DFT results

AlInSe$_4$Tl$_2$ (100) (I$\bar{4}$2m, No. 121) (12.0 Å slab) was studied in HSE06@PBE, where its ionization potential equals 6.3 eV.